Computed values

[DFT (LDA)] trigonal S3Se2TeTi3 (space group #156), on the lattice of Mo3S3Se2Te: theoretical band gap = 0.00 eV
[DFT (LDA)] rhombohedral ordered In0.4Ga0.2Al0.4Sb (space group #160), at 0.5 GPa: theoretical band gap = 0.00 eV
[DFT (LDA)] rhombohedral NbRb3SeTe3 (space group #160), +2.4% biaxial strain in the (0001) plane: theoretical band gap = 1.15 eV
[hybrid DFT (HSE06)] tetragonal LaMgPd2Si (space group #119), on the lattice of MgLaPd2Ga: theoretical band gap = 0.00 eV
[hybrid DFT (HSE06)] PtZnGe4N4 (space group P42/mcm): theoretical band gap = 2.52 eV
[DFT (r2SCAN)] tetragonal ordered ZnSe0.25S0.5Te0.25 (space group #82), +2% biaxial strain in the (100) plane, other dimensions held: theoretical band gap = 1.88 eV
[HISS] YGe3 (space group Cmcm): theoretical band gap = 0.00 eV
[HSE06+D3(BJ)] trigonal PtSe8SnZr2 (space group #156), +3% biaxial strain in the (0001) plane: theoretical band gap = 0.21 eV
[evGW@r2SCAN] trigonal As2F2O6Zr (space group #164), at 6 GPa: theoretical band gap = 7.36 eV
[DFT-PBEsol] cubic Lu4NO3 (space group #221): theoretical band gap = 0.00 eV
[HSE12] Zr2SSe2Te (space group Pm), +2.4% uniaxial strain along [001], other dimensions held: theoretical band gap = 0.61 eV
[hybrid DFT (HSE06)] orthorhombic CsF5GaRb (space group #47): theoretical band gap = 7.85 eV
[GW (G0W0 from r2SCAN)] trigonal F6InMoZn (space group #149): theoretical band gap = 4.67 eV
[HSE06+D3(BJ)] monoclinic F2H4P2Sn (space group #12), -2% biaxial strain in the (001) plane: theoretical band gap = 2.30 eV
[hybrid DFT (HSE06)] rhombohedral ordered LiMg0.5Hg0.5N (space group #160): theoretical band gap = 0.35 eV
[OFR2] tetragonal In2OY4 (space group #139): theoretical band gap = 0.00 eV